At the DFT-r2SCAN level, the (001) surface of Ca3AgSi3 [Imm2] (remark: on the second side of (001), N next to Ca, H to Ca and Si) shows a ΔE‡_diss(NH3*, r²SCAN) of 0.73 eV, an energy barrier for dissociating gaseous NH3 on the surface (r²SCAN) of 0.01 eV, a r2SCAN dissociative adsorption energy of NH3 (adjacent fragments) of -0.96 eV and a DFT-r2SCAN transition-state energy for bond cleavage in NH3 of 0.01 eV.